Computed values

harmonic transition-state theory on RPBE//rev-vdW-DF2 run on the reaction Ru(CH2CHCHCH2)(PhEt)* → Ru(CH2CHCHCH2)* + PhEt* on Ru(10-15) precovered with 5.9 CO per nm², 1.69 nm² cell, PhEt: ethylbenzene (remark: any barrier to entering the layer is left out; the saddle is mainly another motion than the bond's breaking; may be too fast, as any rise to the separated fragments isn't counted) finished: log10(reaction probability per collision from the gas) at 300 °C, site blocking by the layer ignored = -7.9
harmonic transition-state theory on RPBE//rev-vdW-DF2 run on H₂O(ads) → OH(ads) + H(ads) on MeCp-covered Ir(111) (1.9 MeCp/nm²), surface cell area 1.61 nm² (remark: any barrier to entering the layer is left out) finished: log10(reaction probability per collision from the gas) at 300 °C, site blocking by the layer ignored = -9.8